crystal & case & method & remark & max. Ar depth relative to the highest host atom (positive below, negative above) [Å] \\
\hline
bare Ge(100), with buckled dimers (p(2×2)) & one impact of a neutral 50 eV Ar atom, incident along the normal, aimed at a point 0.1 Å from the highest Ge atom, on a line that passes 0.10 Å from Ge at the top and 1.87 Å from Ge 1.6 Å below the top, slab at 0 K & r²SCAN molecular dynamics & the slab is thin for this impact; one trajectory, not a mean & -1.11 \\